crystal; space group; system; functional; remark; result
β-Si3N4; P63/m; P on Si's site next to a vacancy of N, in its lowest form at each charge; DFT-HSE06; not checked against measurements; "P_min (q = +2, EF at VBM), lowest principal value of the elastic dipole tensor Pij (P > 0 for expansion) -13.9 eV; middle eigenvalue of the elastic dipole tensor, charge state +2, EF at the valence band maximum (positive for lattice expansion) -4.7 eV; largest eigenvalue of the defect force-dipole tensor at charge +2, with the Fermi level at the valence band edge (positive when the defect expands the lattice) 8.3 eV"
zinc blende SiGe; -; Y substitutional on Si, an ordered alloy, in its lowest form at each charge; DFT-HSE06; not checked against measurements; "lowest principal value of the force dipole tensor at defect charge q = 0 (positive when it dilates the crystal) 8.2 eV; second-largest principal component of the elastic dipole tensor for charge state 0 (positive if the defect expands the lattice) 9.1 eV; largest principal value of the elastic dipole tensor in charge state 0 (positive for lattice expansion) 9.1 eV"
monoclinic ZrO2; -; Au substitutional on Zr, in its lowest form at each charge; DFT-HSE06; "the supercell may bias an open shell's anisotropy; not checked against measurements"; "P_min (q = +2, EF at VBM), lowest principal value of the elastic dipole tensor Pij (P > 0 for expansion) -7.6 eV; middle eigenvalue of the elastic dipole tensor, charge state +2, EF at the valence band maximum (positive for lattice expansion) 4.1 eV; largest eigenvalue of the defect force-dipole tensor at charge +2, with the Fermi level at the valence band edge (positive when the defect expands the lattice) 8.2 eV"
α-GaN; -; Hf substitutional on Ga adjacent to a Ga vacancy, in the lowest form on its migration path; DFT-PBEsol; "a rival form or path lies close; not checked against measurements"; "P_min (q = -2, EF at VBM), lowest principal value of the elastic dipole tensor Pij (P > 0 for expansion) 3.5 eV; middle eigenvalue of the elastic dipole tensor, charge state -2, EF at the valence band maximum (positive for lattice expansion) 10.4 eV; largest eigenvalue of the defect force-dipole tensor at charge -2, with the Fermi level at the valence band edge (positive when the defect expands the lattice) 11.5 eV"
HfZrO4; Pc; Mg substitutional on Hf adjacent to a H interstitial, an ordered alloy, in its lowest form at each charge; DFT-r2SCAN; not checked against measurements; "P_min (q = -1, EF at VBM), lowest principal value of the elastic dipole tensor Pij (P > 0 for expansion) 0.0 eV; middle eigenvalue of the elastic dipole tensor, charge state -1, EF at the valence band maximum (positive for lattice expansion) 2.4 eV; largest eigenvalue of the defect force-dipole tensor at charge -1, with the Fermi level at the valence band edge (positive when the defect expands the lattice) 5.3 eV"
wurtzite AlN; P63mc; Ni on Al's site, in its lowest form at each charge; DFT-HSE06; not checked against measurements; "lowest principal value of the force dipole tensor at defect charge q = 0 (positive when it dilates the crystal) 1.7 eV; second-largest principal component of the elastic dipole tensor for charge state 0 (positive if the defect expands the lattice) 1.7 eV; largest principal value of the elastic dipole tensor in charge state 0 (positive for lattice expansion) 2.0 eV"
cubic GaAs; -; N substitutional on As adjacent to a H interstitial, in its lowest form at each charge; DFT-r2SCAN; -; "P_min (q = +1, EF at VBM), lowest principal value of the elastic dipole tensor Pij (P > 0 for expansion) -7.5 eV; middle eigenvalue of the elastic dipole tensor, charge state +1, EF at the valence band maximum (positive for lattice expansion) -7.5 eV; largest eigenvalue of the defect force-dipole tensor at charge +1, with the Fermi level at the valence band edge (positive when the defect expands the lattice) 3.3 eV"
corundum (Al2O3); -; Si substitutional on Al adjacent to an Al vacancy, in its lowest form at each charge; DFT-HSE06; "the supercell may bias an open shell's anisotropy; not checked against measurements"; "lowest principal value of the force dipole tensor at defect charge q = 0 (positive when it dilates the crystal) -4.2 eV; second-largest principal component of the elastic dipole tensor for charge state 0 (positive if the defect expands the lattice) -1.8 eV; largest principal value of the elastic dipole tensor in charge state 0 (positive for lattice expansion) 4.9 eV"